Simulation summary

crystal  symmetry  system  method  remark  result
AgPbPuO5  C2/c  -  r2SCAN+U  -  E_form -1.65 eV/atom
SrRh6Sn6  Immm  -  r2SCAN  -  Re(ε) at 633 nm 1.7; imaginary part of the relative permittivity at 633 nm 17
MgRh6Al5  Immm  -  r2SCAN  -  volume 13.4 Å3/atom
Zr3O  R-3c  -  r2SCAN  -  4d orbital population per Zr atom (occupied states) 2.9; occupied Zr 4d band centre relative to EF -1.66 eV; 2p orbital population per O atom (occupied states) 4.8; occupied O 2p band centre relative to EF -7.05 eV
CdCuPr  P-62m  -  r2SCAN  -  wavelength of the reflectance dip 400 nm; reflectance at the dip minimum 44 %
Y3Ag4Zn2  C2/m  -  r2SCAN  -  width of the hyperbolic frequency range 0.00 eV; average interband ε₂ between 800 and 2500 nm 44
SnUK2Se4  P2/m  -  r2SCAN+rVV10  -  b-axis hole mass mh,b 0.64 mₑ
Al3Pd2U  P6/mmm  -  r2SCAN  -  mean Bader charge on uranium atoms 1.51 e; mean Bader charge on palladium atoms -2.24 e; mean Bader charge on aluminum atoms 0.99 e
KSbIF3  P-1  -  r2SCAN  -  3p orbital population per K atom (occupied states) 6.0; centroid of the occupied K 3p PDOS (E_VBM = 0) -12.28 eV; 5s orbital population per Sb atom (occupied states) 1.7; centroid of the occupied Sb 5s PDOS (E_VBM = 0) -6.77 eV; 5p orbital population per Sb atom (occupied states) 1.4; centroid of the occupied Sb 5p PDOS (E_VBM = 0) -4.48 eV
NiP4  C2/m  -  r2SCAN  -  interband ε2 at 3 eV 10; interband ε2 at 5 eV 11
CrMgP2O7  P2_1/c  -  r2SCAN+U  -  mean Bader atomic volume of magnesium 5.1 Å³; mean Bader atomic volume of chromium 11.1 Å³; mean Bader atomic volume of phosphorus 2.7 Å³; mean Bader atomic volume of oxygen 15.0 Å³
Fe10ZrSc  Pmmm  -  r2SCAN  -  EFG tensor eigenvalue Vzz for Sc 3.86 ×10²¹ V/m²; Sc quadrupolar asymmetry parameter ηQ 0.03; Sc quadrupolar coupling constant CQ (absolute value) 20.6 MHz; max. NQR freq. (Sc) 4.40 MHz; EFG tensor eigenvalue Vzz for Zr 10.1 ×10²¹ V/m²; Zr quadrupolar asymmetry parameter ηQ 0.03
IrNi3Hf2Si4  P-4m2  -  r2SCAN  -  volume 13.8 Å3/atom
PaCs3Te8  I-42m  -  r2SCAN+rVV10  -  ΔE(VB1–VB2) 0.34 eV
ordered Rh2As0.5P0.5  R-3m  -  r2SCAN  -  Rh 4d projected DOS at the Fermi level (states/eV per Rh atom) 0.36; As 4s projected DOS at the Fermi level (states/eV per As atom) 0.039; As 4p projected DOS at the Fermi level (states/eV per As atom) 0.13; P 3p projected DOS at the Fermi level (states/eV per P atom) 0.13
GaCuIrBa  R3m  -  r2SCAN  -  volume 22.9 Å3/atom
VAlMgO4  Imma  -  r2SCAN+U  -  energy offset ΔE to the next same-spin valence band 0.00 eV
Sn3AuRh4La2  P-4m2  -  r2SCAN  -  reflectivity (450 nm) 52 %; reflectivity (550 nm) 51 %; reflectivity (633 nm) 54 %; reflectivity (650 nm) 54 %
Ge2SiSe4  P2_1/c  -  r2SCAN with spin–orbit coupling  -  valence-band spin splitting 0.00 meV; valence-band spin-splitting coefficient α 0.00 eV Å; SOC-induced conduction-band spin splitting 0.00 meV; conduction-band spin-splitting coefficient α 0.00 eV Å
AlGaPdRu  Pmmm  99Ru Mössbauer parameters  r2SCAN  -  Ru Mössbauer shift δ (w.r.t. Ru metal) -0.61 mm/s; Mössbauer quadrupole coupling of ruthenium 0.07 mm/s; EFG tensor eigenvalue Vzz for Ru 0.93 ×10²¹ V/m²; Ru quadrupolar asymmetry parameter ηQ 0.29
InCo3Sc4  P4/mmm  -  r2SCAN  -  average interband ε₂ between 800 and 2500 nm 22
Ru6Hf2B  Fm-3m  -  r2SCAN  -  bulk modulus B 259 GPa
Cs6ZnS4  P63mc  -  r2SCAN+rVV10  -  E_form -1.28 eV/atom
Cu2MnHfS4  I-42m  -  r2SCAN  -  modulus of rigidity 19.0 GPa; modulus of elasticity in tension 52.6 GPa; Poisson's ratio 0.38; density 5.03 g/cm³; bulk modulus B 74.6 GPa; universal anisotropy index A^U 0.58
C18H18N4O4  P-1  -  r2SCAN+rVV10  -  density-of-states mass of conduction electrons 6.4 mₑ; 300 K effective density of conduction-band states NC 4.1e+20 cm⁻³; energy separation to the next conduction band 0.17 eV; hole effective mass 32 mₑ; mdh* 19 mₑ; effective density of states in the valence band at 300 K 2.1e+21 cm⁻³
AcIrH4  C2/c  -  r2SCAN shifted to the HSE06 gap with spin–orbit coupling  -  refractive index in the long-wavelength limit 2.80; optical permittivity ε_opt 7.84; RI at 589 nm 3.42; long-wavelength refractive-index anisotropy 0.443; birefringence value (Δn) at λ = 589 nm 1.166; energy at which direct absorption first reaches 1 per micrometre 2.00 eV
YCoP  P63/mmc  -  r2SCAN  -  mean Bader atomic volume of yttrium 14.7 Å³; mean Bader atomic volume of cobalt 15.7 Å³; mean Bader atomic volume of phosphorus 20.2 Å³
ordered Rb1.5Li0.5PuS3  C2/m  -  r2SCAN+rVV10  -  me* along a 6.0 mₑ; electron effective mass along b 37 mₑ
Cr4OF11  P-1  -  r2SCAN+U shifted to the HSE06 gap  -  calculated offset of the absorption onset above the band gap 0.09 eV; energy at which direct absorption first reaches 10 per micrometre 3.10 eV; direct optical absorption coefficient α at λ = 589 nm 0.00 per μm; η_max of an ideal 0.5 μm thick solar cell (direct transitions only) 6.2 %
RuRhSr2O8  P1  -  r2SCAN  With all its spins parallel, the crystal lies 93 meV per spin above this order in r2SCAN, which is far more than in the model. So its spins don't follow the model, and none of these values can be relied on  average on-site plus induced spin moment μs per Rh 2.11 Bohr magnetons; average on-site plus induced spin moment μs per Ru 0.52 Bohr magnetons
ReAg3Cl7  Cm  -  r2SCAN+rVV10 shifted to the HSE06 gap  -  index of refraction at 3° to the a-axis for a wavelength of 589 nm 2.10; n(589 nm) at 8° from the b axis 2.15; refractive index at 589 nm nearly normal to the ab plane 2.20
Sr2TlNaCl6  R3  -  r2SCAN+rVV10  -  energy above hull (E_hull) 78 meV/atom; cohesion energy 3.89 eV/atom; density 3.31 g/cm³; E_form (SOC) -2.343 eV/atom